Calculated properties

DFT-r2SCAN run on Y5P4Sb (R-3m), Si substituting for P (site 1 of 2), 1 in 12 finished: density of states within about 0.4 eV of the Fermi level = 0.186 states/eV per atom
HSE06+D3(BJ) run on MoTiS2Se2 (P3m1), neutral missing titanium atom, 24-atom cell (remark: doubtful: the cell, or its vacuum, may be too small for this result) finished: density of states within about 0.4 eV of the Fermi level = 0.013 states/eV per atom
DFT-PBEsol run on TiSi2 (P3212) finished: density of states within about 0.4 eV of the Fermi level = 0.412 states/eV per atom
DFT-PBEsol run on RuO2 (Pa-3) finished: density of states within about 0.4 eV of the Fermi level = 0.534 states/eV per atom
DFT-r2SCAN run on filled skutterudite SnCo4Sb12, neutral antimony-on-cobalt antisite defect, 34-atom cell finished: density of states within about 0.4 eV of the Fermi level = 0.390 states/eV per atom
DFT-r2SCAN run on Ti4P3 (I-43d) finished: density of states within about 0.4 eV of the Fermi level = 0.663 states/eV per atom
r2SCAN+SOC run on BaAg4As2 (P42/mnm), S substituting for As, 1 in 8 finished: density of states within about 0.4 eV of the Fermi level = 0.199 states/eV per atom
GAM run on VTi3O8 (Immm) finished: density of states within about 0.4 eV of the Fermi level = 0.276 states/eV per atom, spin polarisation near the Fermi level = 97.51 %, largest spin moment on one atom = 1.039 μB